DFT results

- AuTlSe (space group Pmma, #51), 197Au Mössbauer parameters: r2SCAN+rVV10 Mössbauer quadrupole splitting of gold -4.78 mm/s, EFG tensor eigenvalue V_zz for Au -45.0 ×10²¹ V/m², (V_xx − V_yy)/V_zz at the Au site 0.05
- Ta2Ni9Au (space group P4/mmm): r²SCAN EFG tensor eigenvalue V_zz for Ta 0.88 ×10²¹ V/m², Ta quadrupolar coupling magnitude 67.2 MHz, highest Ta NQR frequency 14.4 MHz, EFG tensor eigenvalue V_zz for Au -1.89 ×10²¹ V/m², (V_xx − V_yy)/V_zz at the Au site 0.00
- SrMo3O14P2 (space group P21/m, #11), 600 K: r2SCAN+U LTC along the b-axis 1.7 W/m·K, phonon thermal conductivity parallel to c 1.4 W/m·K
- Ni15Ti4O24 (space group P-3m1): r²SCAN mean-field estimate of the ordering temperature 394 K
- Sn2Ag3Si3P6 (space group I-43m, #217), point defect V(P): DD-RSH-CAM ε(0/-) − E_v 0.02 eV, E_c − ε(0/-) 0.38 eV
- Ir2TaScLa (space group I-4m2, #119): r²SCAN EFG tensor eigenvalue V_zz for Ir -21.3 ×10²¹ V/m², (V_xx − V_yy)/V_zz at the Ir site 0.60, Ir quadrupolar coupling magnitude 419 MHz, highest Ir NQR frequency 222 MHz
- Bi2Ba5OTe (space group P4/mmm, #123): HSE06 + SOC electrical conductivity per relaxation time σ/τ of the undoped material at 300 K 0.00053 ×10¹⁸ per Ω m s, electrical conductivity per relaxation time σ/τ of the undoped material at 600 K 0.063 ×10¹⁸ per Ω m s, electrical conductivity per relaxation time σ/τ of the undoped material at 900 K 0.38 ×10¹⁸ per Ω m s
- thallium bismuth sulfide (space group R-3m, #166), point defect V(S): HSE (remark: further charges may be stable) ε(2+/0) − E_v 0.64 eV, E_c − ε(2+/0) 0.20 eV
- NbEuF6 (space group R-3m, #166): r2SCAN+U Curie transition temperature 13 K, mean-field estimate of the ordering temperature 18 K, θ_CW 5.4 K, magnon bandwidth 9.8 meV, spin wave stiffness D 7.6 meV Å², micromagnetic exchange constant 0.15 pJ/m
- BiNaCsF6 (space group P-31c, #163): r²SCAN m_h (∥ ab) 16 mₑ
- ZnPt2Pd3 (space group Cmmm, #65): r²SCAN EFG tensor eigenvalue V_zz for Pt 1.13 ×10²¹ V/m², (V_xx − V_yy)/V_zz at the Pt site 0.88
- PaIr3 (space group Pm-3m): r²SCAN EFG tensor eigenvalue V_zz for Ir -8.76 ×10²¹ V/m², (V_xx − V_yy)/V_zz at the Ir site 0.00, Ir quadrupolar coupling magnitude 173 MHz, highest Ir NQR frequency 86.4 MHz